With PET-OMAD-S (machine-learned potential), we obtain for InGaS₃ (R32, no. 155) a shear modulus (Hill average) of 27.76 GPa, a Young's modulus (Hill average) of 74.99 GPa, an elastic constant C11 of 135.3 GPa, an elastic constant C12 of 74.73 GPa, an elastic constant C13 of 52.14 GPa and an elastic constant C33 of 127.9 GPa.
Calculations on InGaSe₂ (Pm, no. 6) with PBE+D3(BJ) yield an energy of formation of -0.51 eV/atom.
With PBE, we obtain for the (100) surface of TiNbO4 (I-4m2) (7.8 Å film) (remark: doubtful) a density of states within about 0.2 eV of the Fermi level of 0.278 states/eV per atom.
With PBEsol, we obtain for Y at the Zr position in HfZrO₄ (Pc, no. 7) (1 in 4) a substitution energy of 2.40 eV.
With r2SCAN, we obtain for TaNb3N4 (Pmm2) a lattice constant a of 2.966 Å, a lattice constant b of 5.592 Å and a lattice constant c of 5.137 Å.
With PBE, we obtain for the (001) surface plane of rock-salt SiC (Fm-3m, no. 225) (12.2 Å film) a density of states within about 0.2 eV of the Fermi level of 0.240 states/eV per atom.
With PBE+D3(BJ), we obtain for a sheet of WSSe (P-3m1) (2 layers) a hole mass (harmonic mean over directions) of 1.255 m_e.
Calculations on Ti3Mo3C2P4 (P-3m1) with r²SCAN+D3(BJ)-ATM yield a density of states within about 0.4 eV of the Fermi level of 0.395 states/eV per atom.
With LDA, we obtain for Cs₂NaScF₆ (Fm-3m, no. 225) a lattice constant a of 8.584 Å, a density of 4.701 g/cm³, a mean distance to the nearest neighbour of 2.238 Å and a shortest distance between two atoms of 2.001 Å. Experiment gives it a = 8.853 Å (cubic, perovskite-related).
With PBE, we obtain for the (10-10) surface of Ga3ScAl2N6 (P31m) (14.6 Å film) an ionization energy of 5.91 eV.
Calculations on the (0001) surface plane of Ti₃Al (P6₃/mmc, no. 194) (11.5 Å film) with PBE yield a work function of 4.32 eV.
Calculations on NaLi3S2 (Fd-3m) with r2SCAN yield a lattice constant a of 11.72 Å.
Calculations on the (001) surface of Na4ZnCdS4 (I222) (21.8 Å film) with HSE06@PBE yield an electron affinity of 2.45 eV.
With r²SCAN+rVV10, we obtain for the (110) surface plane of orthorhombic NiSi (Pnma, no. 62) (5.6 Å film) a work function of 4.73 eV. In experiments on NiSi (Pnma), the work function is 4.82 eV.
With PBE, we obtain for N at the O position (site 3 of 3) in Mg₂Zn₃O₅ (Imm2, no. 44) (10% N) (remark: doubtful) a net spin moment of the cell of 1 μB and a largest spin moment on one atom of 0.489 μB.
With PBE, we obtain for Pd at the Li position in Au₃Li (Pm-3m, no. 221) (25% Pd) a density of states within about 0.4 eV of the Fermi level of 0.291 states/eV per atom.